First-principles data

AlBN2 (R3m), -2% biaxial strain in the (0001) plane; TPSS; V/N: 8.0 Å3/atom
LaReZn2 (P4/mmm); PET-OMat-S (machine-learned potential); V/N: 19.1 Å3/atom